First-principles data

Within N12, Ba8Zn3HgAs2P6 [P1] is found to have a computed band gap of 0.46 eV. Within DFT (LDA), a neutral K vacancy defect in K₂ZnPo₂ [Ibam, no. 72] (30-atom cell, from the pure elements) (remark: doubtful: it includes the strain energy of another functional's geometry) is found to have a formation energy of 2.70 eV. RuGeSi [P4/nmm, no. 129] was studied in BLYP (remark: without LO-TO splitting), where its maximum zone-center phonon frequency (no LO-TO splitting) equals 388 cm^-1. Within DFT (LDA), Sn₃S₂Se₄ [C2/m, no. 12] (remark: doubtful: it includes the strain energy of another functional's geometry) is found to have a heat of formation of -0.39 eV per atom. Within HISS+SOC, the (100) surface of InGa₂P₃ [C2, no. 5] (11.8 Å film) is found to have a computed band gap of 2.16 eV. The (10-11) surface of PdPt2Sb2 [R-3m] (10.3 Å film) was studied in r²SCAN+SOC (remark: doubtful: it includes the strain energy of another functional's geometry), where its surface energy γ equals 1.02 J m⁻². CaGa₄O₇ [C2/c, no. 15] was studied in DD-r²SCANH, where its computed maximum bandgap in the neighbourhood of the Fermi energy equals 6.182 eV and its computed gap between the highest occupied and lowest unoccupied levels equals 6.182 eV. Within DFT-r2SCAN, Pb substituting for Sb in LaNiSb [P63/mmc] (1 in 8) is found to have a ΔE_sub of 1.53 eV.